Computed values

crystal	space group	case	functional	outward displacement of the outermost N atoms relative to the slab centre [angstrom]	outward displacement of the outermost Ti atoms relative to the slab centre [angstrom]
Ti7NbN8	Fm-3m, no. 225	(110)-oriented surface, terminated by half a layer of Ti4N4 over Ti3NbN4	DFT-r2SCAN	-0.12	-0.25